CrB4 (Immm), +1.6% uniaxial strain along [100], other dimensions held
functional: GGA-PBEsol
remark: without LO-TO splitting
highest optical phonon frequency at Γ: 948 1/cm

MoPt (P4/mmm)
functional: GGA-PBEsol
remark: without LO-TO splitting
highest optical phonon frequency at Γ: 190 1/cm

Hf3Se2 (I4/mmm), +1.5% uniaxial strain along [110]
functional: rVV10
remark: without LO-TO splitting
highest optical phonon frequency at Γ: 187 1/cm

CoNiTe2O2 (P4mm), -1.2% biaxial strain in the (001) plane
functional: GGA-PBEsol
remark: without LO-TO splitting
highest optical phonon frequency at Γ: 613 1/cm

Ga2SbTe4 (I4/m)
functional: GAM
remark: without LO-TO splitting
highest optical phonon frequency at Γ: 202 1/cm

NaLi3Se2 (P-4m2)
functional: PBEsol+D3
remark: without LO-TO splitting
highest optical phonon frequency at Γ: 436 1/cm

HfZr2 (P6/mmm)
functional: GGA-PBEsol
remark: without LO-TO splitting
highest optical phonon frequency at Γ: 164 1/cm

BaSr2ZnSi2O8 (P-3m1)
functional: MACE-MPA-0 (machine-learned potential)
remark: without LO-TO splitting
highest optical phonon frequency at Γ: 965 1/cm

Hg2Zn2STe3 (Pm), at 2 GPa
functional: GGA-PBEsol
remark: without LO-TO splitting
highest optical phonon frequency at Γ: 258 1/cm

LiSc2TaO6 (P2_1/c)
functional: GGA-PBEsol
remark: without LO-TO splitting
highest optical phonon frequency at Γ: 771 1/cm

HgCd3O4 (Pmmm), +3% uniaxial strain along [010], other dimensions held
functional: PET-OMat-S (machine-learned potential)
remark: without LO-TO splitting
highest optical phonon frequency at Γ: 362 1/cm

TiTaNb2 (F-43m)
functional: GGA-PBEsol
remark: without LO-TO splitting
highest optical phonon frequency at Γ: 213 1/cm

SrCaZrPbO6 (R3), +0.8% uniaxial strain along [1-100]
functional: r²SCAN
remark: without LO-TO splitting
highest optical phonon frequency at Γ: 707 1/cm

Al3BP2As2 (Pmm2)
functional: PET-OMAD-S (machine-learned potential)
remark: without LO-TO splitting
highest optical phonon frequency at Γ: 597 1/cm

ZrSeS4 (P2/m)
functional: r2SCAN+D3(BJ)
remark: without LO-TO splitting
highest optical phonon frequency at Γ: 338 1/cm

CaMgSbI (R-3m)
functional: LDA
remark: without LO-TO splitting
highest optical phonon frequency at Γ: 262 1/cm